Calculated properties

| crystal | case | functional | WBI(Ba–O), ligand phosphoryl group | WBI(Ba–OH₂) |
|---|---|---|---|---|
| [Ba(C2H7O7P2)(H2O)6]+ in water | dodecahedral, singlet, ligand bound by 2 phosphoryl O, protonated at alcohol O and phosphoryl O ×3; ligand, in any protonation state: 1-hydroxyethane-1,1-diphosphonate | ωB97M-V/SMD//B3LYP-D4 with no outer waters | 0.05 | 0.04 |